Formula	Case	Method	Result
hydroxylated α-Al2O3(0001), with 15.3 bridging OH per nm²	Hf atom (bonded to 4 Cl, and to 3 O of the surface) of intact adsorbed HfCl4, coverage 0.73 per nm²	r²SCAN+rVV10	shortest Hf–Cl bond length 2.43 Å; maximum bond distance r<sub>max</sub>(Hf–Cl) 2.54 Å; shortest adsorbate–surface Hf–O distance 2.20 Å; length of the longest bond from hafnium to surface oxygen 2.33 Å; z − z(top heavy atom of the adsorbate-free surface) 1.7 Å
α-cristobalite SiO<sub>2</sub>(101) at a surface fluorine coverage of 4.9 nm⁻²	Hf atom (bonded to 4 Cl, and to F of the surface) of intact adsorbed HfCl4, surface concentration Γ = 0.61 nm⁻²	r²SCAN+rVV10	shortest Hf–Cl bond length 2.29 Å; maximum bond distance r<sub>max</sub>(Hf–Cl) 2.33 Å; adsorbate–surface Hf–F bond length 2.56 Å; z − z(top heavy atom of the adsorbate-free surface) 2.2 Å